LaCr$_2$P$_2$(101) slab (space group #139), film 10.7 angstroms in thickness
functional: DFT (PBEsol)
remark: doubtful
surface energy: 1.65 J/m2

Fe$_3$Ge (space group #221), Ni replacing Fe, 1 of 24 replaced
functional: PET-OMat-S (machine-learned potential)
substitution energy: -0.06 eV

Ti$_6$Ga$_2$P (space group #189), Zr replacing Ti (12-fold site), 1 of 18 replaced
functional: MACE-MPA-0 (machine-learned potential)
substitution energy: 0.41 eV

ZrCuGa(110) slab (space group #216), film 8.4 angstroms in thickness
functional: r2SCAN meta-GGA
density of states within about 0.2 eV of the Fermi level: 0.571 states/eV per atom

Sc$_3$AlAs$_4$S$_{16}$ (space group #82)
functional: r2SCAN meta-GGA
mean electron effective mass: 0.82 m_e

CdAl$_2$SnO$_6$ (space group #146), neutral Al-on-Sn antisite, 40-atom supercell
functional: DD-r²SCANH
remark: doubtful: the moment doesn't fit the electron count, so bands are partly filled on this k-mesh
computed widest gap near the Fermi level: 4.278 eV
computed gap between filled and empty levels: 0.000 eV
net spin moment of the cell: 0.500 μB
largest spin moment on one atom: 0.080 μB

Zr$_3$Ir (space group #121)
functional: DFT (PBEsol)
density of states within about 0.4 eV of the Fermi level: 1.126 states/eV per atom

Bi$_6$Se$_4$S$_2$Te$_3$ (space group #8)
functional: PET-OMat-S+D3(BJ) (machine-learned potential)
bulk modulus: 36 GPa

Mg$_3$IrAu$_2$(101) slab (space group #123), film 15.0 angstroms in thickness
functional: r2SCAN meta-GGA
mean distance to the nearest neighbour: 2.713 Å
distance between the film's outermost nuclei: 13.98 Å
shortest distance between two atoms: 2.597 Å

CrCo (space group #51)
functional: DFT (PBEsol)
density of states within about 0.4 eV of the Fermi level: 1.135 states/eV per atom

ScZrZn$_3$, (010) surface slab, ≈13-Å-thick layer with the outermost Sc substituted by Lu, indices in the ordered crystal's lattice basis
functional: DFT (PBEsol)
density of states within about 0.2 eV of the Fermi level: 0.728 states/eV per atom

In$_2$AsBi(110) slab (space group #122), film 9.2 angstroms in thickness
functional: r2SCAN meta-GGA
mean distance to the nearest neighbour: 2.708 Å
distance between the film's outermost nuclei: 7.528 Å
shortest distance between two atoms: 2.623 Å